First-principles data

compound, space group, system, functional, remark, result
KRh2As2, I4/mmm, r2SCAN structure, LAK + Boltzmann transport with a constant mean free path, the same calculation in r2SCAN missed its lab check; so anisotropic that a polycrystal's value can lie far from the mean, apparent carrier density from the size of the mean Hall coefficient at 295 K 0.820 ×10²² cm⁻³; Hall mobility at 295 K per nm of mean free path 3.04 cm²/(V s)
LiLaSn2, Cmcm, "r2SCAN structure, axes c < a < b", HSE06 + Boltzmann transport with a constant mean free path, the same calculation in r2SCAN missed its lab check; so anisotropic that a polycrystal's value can lie far from the mean, apparent carrier density from the size of the mean Hall coefficient at 295 K 0.399 ×10²² cm⁻³; Hall mobility at 295 K per nm of mean free path 4.83 cm²/(V s)
L12 ScPt3, -, relaxed using the r2SCAN functional, r2SCAN + Boltzmann transport with a constant mean free path, this method missed its lab check, apparent carrier density from the size of the mean Hall coefficient at 295 K 2.15 ×10²² cm⁻³; Hall mobility at 295 K per nm of mean free path 2.86 cm²/(V s)
beta1-divanadium hydride, -, "at the r2SCAN equilibrium geometry, lattice constants ordered b < a < c", PBEsol + Boltzmann transport with a constant mean free path, the same calculation in r2SCAN missed its lab check; the lattice has imaginary phonons at 295 K in one or more functionals, apparent carrier density from the size of the mean Hall coefficient at 295 K 3.88 ×10²² cm⁻³; Hall mobility at 295 K per nm of mean free path 2.33 cm²/(V s)
orthorhombic NbPdSi, "Pnma, No. 62", "at the r2SCAN equilibrium geometry, lattice constants ordered b < a < c", r2SCAN+SOC + Boltzmann transport with a constant mean free path, the same calculation in r2SCAN missed its lab check, apparent carrier density from the size of the mean Hall coefficient at 295 K 2.04 ×10²² cm⁻³; Hall mobility at 295 K per nm of mean free path 1.60 cm²/(V s)
orthorhombic SrMg2Pd, "Cmcm, No. 63", "crystal structure from r2SCAN, cell edges a, c, b in order of increasing length", r2SCAN+SOC + Boltzmann transport with a constant mean free path, the same calculation in r2SCAN missed its lab check; so anisotropic that a polycrystal's value can lie far from the mean, apparent carrier density from the size of the mean Hall coefficient at 295 K 4.87 ×10²² cm⁻³; Hall mobility at 295 K per nm of mean free path 0.804 cm²/(V s)
CaGa, Cmcm, "r2SCAN structure, axes a < c < b", r2SCAN + Boltzmann transport with a constant mean free path, this method missed its lab check; the lattice has imaginary phonons at 295 K in one or more functionals; so anisotropic that a polycrystal's value can lie far from the mean, apparent carrier density from the size of the mean Hall coefficient at 295 K 1.33 ×10²² cm⁻³; Hall mobility at 295 K per nm of mean free path 2.56 cm²/(V s)
orthorhombic ScIrGe, "Pnma, No. 62", "at the r2SCAN equilibrium geometry, lattice constants ordered b < a < c", HSE06 + Boltzmann transport with a constant mean free path, "the same calculation in r2SCAN missed its lab check; its Fermi surface is small, so slight doping could change this greatly; the mean Hall coefficient's sign depends on the scattering that is assumed", apparent carrier density from the size of the mean Hall coefficient at 295 K 0.853 ×10²² cm⁻³; Hall mobility at 295 K per nm of mean free path 0.455 cm²/(V s)
Nb4N5, I4/m, r2SCAN structure, LAK + Boltzmann transport with a constant mean free path, the same calculation in r2SCAN missed its lab check; so anisotropic that a polycrystal's value can lie far from the mean, apparent carrier density from the size of the mean Hall coefficient at 295 K 1.09 ×10²² cm⁻³
orthorhombic ScPtZn, "Cmcm, No. 63", "crystal structure from r2SCAN, cell edges a, c, b in order of increasing length", PBEsol + Boltzmann transport with a constant mean free path, the same calculation in r2SCAN missed its lab check, apparent carrier density from the size of the mean Hall coefficient at 295 K 40.0 ×10²² cm⁻³; Hall mobility at 295 K per nm of mean free path 0.119 cm²/(V s)
hexagonal Zr2InN, "P6_3/mmc, No. 194", relaxed using the r2SCAN functional, LAK + Boltzmann transport with a constant mean free path, the same calculation in r2SCAN missed its lab check, apparent carrier density from the size of the mean Hall coefficient at 295 K 2.54 ×10²² cm⁻³; Hall mobility at 295 K per nm of mean free path 1.42 cm²/(V s)
pyrite-type nickel diarsenide, "Pa-3, No. 205", relaxed using the r2SCAN functional, r2SCAN + Boltzmann transport with a constant mean free path, this method missed its lab check, apparent carrier density from the size of the mean Hall coefficient at 295 K 0.378 ×10²² cm⁻³; Hall mobility at 295 K per nm of mean free path 4.57 cm²/(V s)
L21 Cu2TiIn, -, relaxed using the r2SCAN functional, LAK + Boltzmann transport with a constant mean free path, the same calculation in r2SCAN missed its lab check, apparent carrier density from the size of the mean Hall coefficient at 295 K 2.83 ×10²² cm⁻³; Hall mobility at 295 K per nm of mean free path 1.78 cm²/(V s)
tetragonal BaNiSn3, "I4mm, No. 107", relaxed using the r2SCAN functional, HSE06 + Boltzmann transport with a constant mean free path, the same calculation in r2SCAN missed its lab check, apparent carrier density from the size of the mean Hall coefficient at 295 K 5.11 ×10²² cm⁻³; Hall mobility at 295 K per nm of mean free path 0.625 cm²/(V s)
monoclinic Nb7As4, "C2/m, No. 12", "crystal structure from r²SCAN, cell edges b, c, a in order of increasing length", r2SCAN+SOC + Boltzmann transport with a constant mean free path, the same calculation in r2SCAN missed its lab check, apparent carrier density from the size of the mean Hall coefficient at 295 K 10.5 ×10²² cm⁻³; Hall mobility at 295 K per nm of mean free path 0.258 cm²/(V s)
BaPdAs2, Cmcm, "r2SCAN structure, axes c < a < b", r2SCAN+SOC + Boltzmann transport with a constant mean free path, the same calculation in r2SCAN missed its lab check; may not be converged; so anisotropic that a polycrystal's value can lie far from the mean, apparent carrier density from the size of the mean Hall coefficient at 295 K 1.87 ×10²² cm⁻³; Hall mobility at 295 K per nm of mean free path 1.38 cm²/(V s)
cubic La3GaBr3, "Pm-3m, No. 221", relaxed using the r2SCAN functional, PBEsol + Boltzmann transport with a constant mean free path, "the same calculation in r2SCAN missed its lab check; without dispersion, so weakly bound layers or chains may lie too far apart", apparent carrier density from the size of the mean Hall coefficient at 295 K 0.897 ×10²² cm⁻³; Hall mobility at 295 K per nm of mean free path 1.45 cm²/(V s)
NbBe3, R-3m, r2SCAN structure, LAK + Boltzmann transport with a constant mean free path, the same calculation in r2SCAN missed its lab check, apparent carrier density from the size of the mean Hall coefficient at 295 K 1.83 ×10²² cm⁻³; Hall mobility at 295 K per nm of mean free path 1.75 cm²/(V s)
NiCo2S4, Fd-3m, r2SCAN structure, LAK + Boltzmann transport with a constant mean free path, the same calculation in r2SCAN missed its lab check, apparent carrier density from the size of the mean Hall coefficient at 295 K 1.35 ×10²² cm⁻³; Hall mobility at 295 K per nm of mean free path 2.28 cm²/(V s)
delta-tantalum nitride, -, relaxed using the r2SCAN functional, r2SCAN+SOC + Boltzmann transport with a constant mean free path, the same calculation in r2SCAN missed its lab check; the lattice has imaginary phonons at 295 K in one or more functionals, apparent carrier density from the size of the mean Hall coefficient at 295 K 15.7 ×10²² cm⁻³; Hall mobility at 295 K per nm of mean free path 0.810 cm²/(V s)
hexagonal YRh3Si2, "P6/mmm, No. 191", relaxed using the r2SCAN functional, PBEsol + Boltzmann transport with a constant mean free path, the same calculation in r2SCAN missed its lab check; so anisotropic that a polycrystal's value can lie far from the mean, apparent carrier density from the size of the mean Hall coefficient at 295 K 1.50 ×10²² cm⁻³; Hall mobility at 295 K per nm of mean free path 2.43 cm²/(V s)
beta-zirconium monosilicide, -, "structure optimized with r2SCAN, axes chosen so that b > a > c", PBEsol + Boltzmann transport with a constant mean free path, the same calculation in r2SCAN missed its lab check, apparent carrier density from the size of the mean Hall coefficient at 295 K 0.601 ×10²² cm⁻³; Hall mobility at 295 K per nm of mean free path 4.52 cm²/(V s)
Na2Ca2Ta3O10, I4/mmm, r2SCAN structure, r2SCAN+SOC + Boltzmann transport with a constant mean free path, "the same calculation in r2SCAN missed its lab check; the mean Hall coefficient's sign depends on the scattering that is assumed; may not be converged; so anisotropic that a polycrystal's value can lie far from the mean; numerically unsure, as it hardly conducts in one direction", apparent carrier density from the size of the mean Hall coefficient at 295 K 0.173 ×10²² cm⁻³
D022 NbPd3, -, relaxed using the r2SCAN functional, PBEsol + Boltzmann transport with a constant mean free path, the same calculation in r2SCAN missed its lab check, apparent carrier density from the size of the mean Hall coefficient at 295 K 20.8 ×10²² cm⁻³; Hall mobility at 295 K per nm of mean free path 0.225 cm²/(V s)